DFT results

Task: estimate the PBEsol (partly with r2SCAN force constants) + T-matrix and Boltzmann transport result for Co replacing Zn (Co_Zn) in indium gallium zinc oxide (space group R3m, No. 160) (direction-averaged, ordered cell, neutral charge state with 3 unpaired electrons, n_def = 1×10^20 cm^-3) (remark: the same calculation in r2SCAN missed its lab check; leaves out scattering by the defect's spin or reorientation; the real, disordered material conducts heat much less well; sensitive to a small gap between the defect's levels).
Answer: 300 K lattice thermal conductivity with phonon MFPs boundary-limited to 20 nm 5.40 W m⁻¹ K⁻¹, 300 K lattice thermal conductivity with phonon MFPs boundary-limited to 100 nm 9.65 W m⁻¹ K⁻¹ and 300 K lattice thermal conductivity with phonon MFPs boundary-limited to 1000 nm 16.2 W m⁻¹ K⁻¹

Task: estimate the HSE06-D3(BJ)//r2SCAN+rVV10 result for the reaction Al* + F* + SiCl4(g) → AlCl* + SiFCl3(g) at a top Al atom (originally bonded to 3 F and 3 O) on fluorinated α-Al2O3 (0001) surface with an F coverage of 10.2 nm⁻² (rebuilt surface structure, A_cell = 1.37 nm²) (remark: not checked against measurements; the surface has many rebuilt forms, and lower ones may exist).
Answer: ΔE of ligand uptake -0.57 eV

Task: estimate the HSE06 result for Ga replacing Sn paired with In replacing Sn (Ga_Sn–In_Sn) in tetragonal rutile tin dioxide (charge -1, spin 1/2, about Cs symmetry, nucleus: Sn with 6 O at 2.01 to 2.16 Å, 2.16 Å from the atom with the most spin) (remark: the isotropic part lacks core polarization).
Answer: a_iso(¹¹⁹Sn) 141 MHz and anisotropic part (A∥ − a)/2 of the ¹¹⁹Sn hyperfine interaction 6.89 MHz

Q: What does r²SCAN give for a freestanding 4.03 nm (110) film of OsAl (space group Pm-3m, No. 221) (conduction along [001] at 300 K, 19 atomic planes thick) (remark: not checked against measurements)?
A: The ballistic conductance per unit width for a Fermi level shift of -0.2 eV is 63.9 G₀/nm, the ballistic conductance per unit width for a Fermi level shift of -0.1 eV is 61.2 G₀/nm, the ballistic conductance per unit width for a Fermi level shift of +0.1 eV is 58.2 G₀/nm and the ballistic conductance per unit width for a Fermi level shift of +0.2 eV is 54.9 G₀/nm.

Task: estimate the r²SCAN result for a freestanding 0.81-nm-diameter nanowire oriented along the [010] direction of dinickel silicide (space group Pnma, No. 62) (18-atom Ni12Si6 repeat unit, axial transport at 300 K) (remark: not checked against measurements; partly reconstructed from the ideal cut).
Answer: conductance in the ballistic limit 4.45 G₀, Sharvin conductance per unit area 0.664 ×10¹⁵ S/m², ballistic conductance per unit area relative to bulk 1.02 and (σ/τ)/(σ/τ)_bulk at equal constant τ 0.913

Task: estimate the PBEsol (partly with r2SCAN force constants) + T-matrix and Boltzmann transport result for In replacing Zn (In_Zn) in zincblende zinc selenide (space group F-43m, No. 216) (defects of charge +1 at 1 × 10²⁰ cm⁻³, no scattering by free electrons or holes) (remark: the same calculation in r2SCAN missed its lab check on dopants that give free carriers; the defect's scattering is probably a little low).
Answer: 300 K lattice thermal conductivity with phonon MFPs boundary-limited to 20 nm 3.55 W m⁻¹ K⁻¹, 300 K lattice thermal conductivity with phonon MFPs boundary-limited to 100 nm 6.95 W m⁻¹ K⁻¹ and 300 K lattice thermal conductivity with phonon MFPs boundary-limited to 1000 nm 12.0 W m⁻¹ K⁻¹

Task: estimate the r²SCAN result for Mo on Ti's site in rutile TiO2 (space group P42/mnm) (net spin 0 μB at charge +2 and 1 μB at charge +1) (remark: depends on the cell's size; from an extrapolated curve; such values missed their lab check).
Answer: reorganisation energy λ for q = +1, starting at the q = +2 equilibrium geometry 0.81 eV and electron–phonon coupling strength (Huang–Rhys factor) in charge state +1, from the geometry of charge state +2 23

Task: estimate the r²SCAN result for a hydroxyl's H at interstitial H (charge +1) in amorphous InGaZnO_x (In/Ga/Zn molar ratio 2/3/1) (remark: such values missed their lab check, which had only other elements; a learned potential made the glass; some sites aren't minima in HSE06; some sites include a lasting rearrangement of the glass).
Answer: average absolute value of C_Q(²H) across 34 sites 0.239 MHz, minimum magnitude of the ²H quadrupolar coupling constant C_Q over 34 sites 0.143 MHz, max abs(C_Q) for ²H over 34 sites 0.285 MHz, standard deviation (1σ) of the magnitude of the ²H quadrupolar coupling constant C_Q over 34 sites 0.038 MHz, magnitude of the ²H quadrupole coupling constant C_Q (e²qQ/h), mean of 4 sites whose O bonds to 2 Ga 0.252 MHz and site-averaged ²H NMR quadrupolar coupling magnitude C_Q (3 sites whose oxygen is bonded to 2 indium and 1 zinc neighbours) 0.232 MHz

Q: What does r2SCAN+rVV10//rev-vdW-DF2 give for the reaction Rh(cyclo[CH2CH2CHCHCH2CHCHCH])(EtCp)* → Rh(EtCp)* + cyclo[CH2CH2CHCHCH2CHCHCH]* on Rh(100) (remark: the same calculation in rev-vdW-DF2 missed its lab check; a bond is so stretched that an adsorbate may be little more than its pieces; close to its periodic image, so may depend on the cell's size; the barrier may be far too high, as the path may not begin at the reactant's lowest pose; the path may not begin at the reactant's pose; DFT didn't follow the whole path; the saddle is mainly another motion than the bond's breaking)?
A: The activation energy from the adsorbed reactant is 0.50 eV.

Task: estimate the HSE06 ΔSCF on r2SCAN geometries result for an O atom (neighbours Ga at 1.84 Å (which has 4 O), Ga at 1.88 Å (4 O), Ga at 1.98 Å (5 O), In at 2.53 Å (6 O); 2.4 Å from the defect) at an O vacancy (charge +2; the missing O was bonded to 1 In, 2 Ga and 1 Zn; nearest metals In at 2.1 Å, Zn at 2.3 Å, Ga at 2.4 Å, Ga at 2.4 Å and In at 2.8 Å) in amorphous InGaZnO_x (In/Ga/Zn molar ratio 1/3/2) (remark: not checked against measurements; a learned potential made the glass; without the cell's charged background, about 0.2 eV higher per unit of positive charge).
Answer: O 1s XPS binding energy shift vs. the mean over O atoms in the defect-free film 0.83 eV

Q: What does harmonic transition-state theory on RPBE//rev-vdW-DF2 give for the dissociation of adsorbed SiH(CH3)3 to adsorbed Si(CH3)3 and H on Ir(111) with 3.1 preadsorbed acetylacetonate ligands per nm² (1.61 nm² cell, acac: acetylacetonate) (remark: the layer has a lower arrangement that the search missed; the barrier may be too high, as the path starts above the reactants' lowest state; the layer rearranges into a higher form than its reference, and a lower one may exist; the search may have missed a lower arrangement of the layer; may be too fast, as any rise to the separated fragments isn't counted)?
A: The log₁₀ of the reaction probability per gas-surface collision at 300 °C, without blocking by the layer is -36.9.

Q: What does PBEsol ΔSCF on r2SCAN+rVV10 geometries give for a C atom (bonded to H, N and 2 C; one of 2 alike) of intact adsorbed SiH3(NiPr2) on Mo(110), with half a layer of O in threefold hollows (2×1) (coverage 0.89 per nm²) (remark: not checked against measurements; at best metastable, as a reacted form is lower; the hole is probably overscreened in this small cell)?
A: The core-level C 1s binding-energy shift (relative to C bonded to H, N and 2 C in gaseous SiH3(NiPr2), after adding the adsorbate-free surface's work function) is -0.20 eV.

Q: What does r2SCAN+rVV10 give for monoclinic P21/c ZrO2 with 12.5% cation-site Tb doping and 3.12% of O sites vacant for charge compensation (unstressed, disorder represented by a single Zr28Tb4O62 quasirandom cell) (remark: not checked against measurements; a more distorted form of the stress-free polar phase is lower)?
A: The energy difference from the polar Pca2_1 phase, E − E(Pca2_1) is -26.4 meV per formula unit.

Q: What does DD-PBE0 on HSE06 geometries give for Lu on Hf's site next to Si on Hf's site in monoclinic HfO2 (space group P21/c) (charge 0, spin 1/2, about C1 symmetry) (remark: a lower, rearranged state exists)?
A: The total net spin on hafnium atoms is -0.02 electrons, the total net spin on lutetium atoms is 0.00 electrons, the total net spin on oxygen atoms is 1.02 electrons and the total net spin on silicon atoms is 0.00 electrons.

Task: estimate the rev-vdW-DF2 result for Al(acac)(CH3) adsorbed on Al/Cu-terminated θ-CuAl2(101) (acac: acetylacetonate).
Answer: nearest-neighbour Al_ads–Cu_surf distance 2.42 angstrom, d_min(Al_ads-Al_surf) 2.97 angstrom, nearest-neighbour C_ads–Al_surf distance 2.11 angstrom, nearest-neighbour O_ads–Al_surf distance 1.92 angstrom, aluminum–carbon bond length in the adsorbate 1.95 angstrom and longest carbon-carbon bond length in the adsorbate 1.53 angstrom

Q: What does HISS give for Ge replacing Y (Ge_Y) in bixbyite yttrium oxide (6-coordinate Y site, mean Y–O bond length 2.28 Å, spin-only moments 1 μB (charge 0) and 0 μB (charge -1)) (remark: one charge is never the lowest (negative U); the host also self-traps holes; such values missed their lab check)?
A: The classical (Franck-Condon) emission energy for radiative hole capture at charge -1 is 2.14 eV and the optical ionization energy (vertical) for hole detrapping from charge 0 is 5.51 eV.

Q: What does optB86b-vdW on r2SCAN geometries give for Fe replacing P (Fe_P) in molybdenum phosphide (space group P-6m2, No. 187) (remark: not checked against measurements)?
A: The heat of solution of iron (references: bulk Fe and bulk P) is 3.16 eV.

Task: estimate the r²SCAN result for an In atom (bonded to 6 O; 3.94 Å from the defect) at an O vacancy (charge +2; the missing O was bonded to 3 In and 1 Ga; nearest metals In at 2.1 Å, In at 2.2 Å, In at 2.6 Å, Ga at 2.6 Å and In at 3.6 Å) in amorphous oxide of In and Ga in the atomic ratio 3:1 (remark: such values missed their lab check, which had only other elements; a learned potential made the glass).
Answer: ¹¹⁵In quadrupolar coupling constant C_Q -233 MHz and quadrupolar asymmetry parameter η_Q 0.54

Task: estimate the ωB97M-V/C-PCM//B3LYP-D4 result for the wet-etch reaction in which liquid water breaks the Si-Si bond of silicon modeled as a SiH2(SiH3)-SiH3 cluster (1 additional explicit water molecule(s), neat water, direct mechanism without adduct) (remark: this method missed its lab check; the change with temperature is unreliable).
Answer: log10 of the Eyring rate constant per bond (s⁻¹) in pure water at 80 °C -12.1 and log10 of the Eyring rate constant per bond (s⁻¹) in pure water at 160 °C -8.7

Task: estimate the r2SCAN molecular dynamics result for a primary knock-on antimony atom in antimony telluride (tetradymite structure, recoiling atom with 6 Te bonds, 140-atom supercell, 0 K, at the r2SCAN+rVV10 lattice, PKA moving along [-0.84 1 -0.16 -0.28], 14° from the nearest bond, trajectory line 0.8 Å from the Te atom 3.1 Å ahead, single trajectory, PKA energy 10.9 eV).
Answer: recoil atom displacement after 863.25 fs 0.39 angstrom

Q: What does r²SCAN give for an interfacial N dangling bond backed by two Si and one Ga, with H added, in Si3N4 on the polar faces of GaN (1.3 Å into amorphous Si3N4 from interface 1 (Ga face, (0001), of GaN)) (remark: one site in one model; a lower structure may be missing; not checked against measurements)?
A: The defect passivation energy with a reservoir of H2 molecules and a mid-gap Fermi level in GaN (negative for an exothermic reaction) is -1.47 eV.

Q: What does RPBE//rev-vdW-DF2 give for Ni(CH2CHCH2)Cp adsorbed on Al/Ni-terminated NiAl(110) precovered with 4.3 C2H5 per nm² (0.94 nm² cell) (remark: the same calculation in rev-vdW-DF2 missed its lab check on clean surfaces)?
A: The formation energy against Ni(CH2CHCH2)Cp(g) is 1.08 eV and the adsorption energy difference from the bare surface (positive if weaker) is 0.91 eV.

Task: estimate the DD-PBE0 on r2SCAN geometries result for palladium interstitial in hydrogenated silicon nitride glass (SiN:H), 20 at.% hydrogen (+1 charge state, Fermi level at the middle of the gap, averaged over supercells using the most stable site in each) (remark: not checked against measurements; the glass is a bond-switching model).
Answer: solution energy relative to a free palladium atom -1.39 eV

Task: estimate the RPBE//rev-vdW-DF2 result for Ni(acac)2 adsorbed on Ni/Si-terminated NiSi(111) precovered with 5.2 Cl per nm² (1.54 nm² cell, acac: acetylacetonate) (remark: the same calculation in rev-vdW-DF2 missed its lab check on clean surfaces; the layer rearranges into a higher form than its reference, and a lower one may exist; the search may have missed a lower arrangement of the layer).
Answer: adsorption energy (negative values indicate binding) 1.68 eV and adsorption energy difference from the bare surface (positive if weaker) 1.69 eV

Q: What does RPBE//r2SCAN+rVV10 give for the etch step (*Ge)2GeBr2 + H2O(g) → (*Ge)GeBr2(OH) + *GeH (H2O breaking the Ge-Ge back bond; once the site has reacted with 1 Br2) on Ge(100)-2×1 with the dangling bond of every dimer atom saturated by one Br (supercell cross-section 1.28 nm²) (remark: r2SCAN+rVV10 missed its lab check on barriers; a higher saddle may lie on the way; includes the strain of a crowded layer; one ligand starts as a bridge to another atom; other bonds change too; the saddle covers only a later part of the step)?
A: The forward barrier from the adsorbed state is 0.43 eV, the TS energy relative to isolated reactants is 0.82 eV and the ΔE‡_overall (maximum of E_j − E_i with state j after state i) is 0.82 eV.

Q: What does rev-vdW-DF2 give for TiI4 adsorbed on Al-terminated γ-TiAl(110) precovered with 17.5 Al per nm² (cell cross-section 1.37 nm^2) (remark: an adsorbed state may be short-lived; it may split as it lands)?
A: The net Bader charge of the adsorbate is -1.58 e, the work function shift upon adsorption is -0.07 eV and the highest harmonic wavenumber of the adsorbate is 176 1/cm.

Task: estimate the PBE0-D3(BJ)/SMD//B3LYP-D4 result for the acetic acid attack in water that cleaves the In–P bond of an In(OH)2(H2O)-PH2 cluster used to model InP (3 additional explicit H₂O, etchant at 1 mol L⁻¹, path starting with binding of the new group at the metal center) (remark: this method missed its lab check; includes the metal's uptake of water; the metal may hold too few waters).
Answer: Gibbs free energy of the third intermediate (bond intact, new non-water ligand on the metal) relative to the separated reactants at 25 °C 1.5 kJ mol⁻¹, relative Gibbs energy of TS4 (In-O bond breaking, 25 °C, separated reactants set to zero) 9.8 kJ mol⁻¹, ΔG(INT4) vs. separated reactants, bond intact and a new non-water ligand on the metal, 25 °C 2.8 kJ mol⁻¹, Gibbs energy change from the separated reactants to the fifth transition state (In–P bond rupture) at 25 °C 9.6 kJ mol⁻¹ and relative Gibbs energy of the post-reaction complex (25 °C, separated reactants as zero) -1.8 kJ mol⁻¹

Q: What does r²SCAN give for GaAlAs2 (P-4m2) with Se on 1.56% of the As sites (3.4×10²⁰ cm⁻³) (ordered alloy, periodic array of neutral dopants, at the undoped r2SCAN lattice, site symmetry mm2) (remark: not checked against measurements)?
A: The average Se nearest-neighbor distance is 2.558 angstrom, the distance from Se to its closest neighboring atom is 2.512 angstrom, the maximum nearest-neighbor (NN) distance d_max of Se is 2.604 angstrom, the displacement Δr of Se relative to the host lattice site is 0.00 angstrom and the average nearest-neighbor distance of the replaced atom in the undoped crystal is 2.457 angstrom.

Task: estimate the r2SCAN with half a core hole result for an O atom (neighbours Zn at 2.04 Å (which has 4 O), Zn at 2.12 Å (5 O), In at 2.14 Å (6 O), In at 2.17 Å (5 O)) in amorphous oxide of In and Zn in the atomic ratio 1:3 (quenched structure 5, no defects, broadening of 1 eV, energy axis shifted so the ZnO peak matches experiment) (remark: such values missed their lab check; a learned potential made the glass).
Answer: O K-edge absorption threshold (taken at a cross-section of 0.25 Mb) 531.38 eV, O K-edge XAS intensity-weighted average energy (IWAE, 528–548 eV) 538.25 eV, photon energy of the 1st of 3 absorption maxima at the oxygen K edge 533.7 eV, energy position of oxygen K-edge XANES peak 2 of 3 538.3 eV and energy of the 3rd of 3 absorption maxima at the oxygen K edge 539.8 eV

Task: estimate the GGA-PBEsol result for the band of the Hf-Cl stretch of Cl bonded to Hf (the lower in wavenumber of 2 such; one mode per cell) at the reacting site after the step N-H* + HfCl4 → N-HfCl3* + HCl on silicon (100)-(2×1) surface with one NH2 group and one hydrogen atom per dimer and the groups lined up on one side of the row (supercell cross-section 1.2 nm²) (remark: not checked against measurements; the product may have lower forms; less sure, as it couples to atoms that were held).
Answer: out-of-plane IR intensity per cell 0.1 km/mol

Q: What does DD-r2SCAN give for C on O's site next to interstitial H in bixbyite In2O3 (space group Ia-3) (net spin 1 μB at charge +2 and 0 μB at charge +1) (remark: it has rearranged away from the named sites; one charge is never the lowest (negative U); a lower electronic state was found; such values missed their lab check)?
A: The vertical optical transition energy for electron ionization at q = +1 is 1.90 eV.

Task: estimate the r2SCAN+rVV10 result for the removal of one surface atom as CF(g) on diamond(100)-(2×1), with one H on each dimer atom, after replacing 15.8 H per nm² by F (1.01 nm^2 surface supercell) (remark: not checked against measurements; an upper bound).
Answer: E_rem, lowest value among the sites found, any ligands sourced from the surface 8.60 eV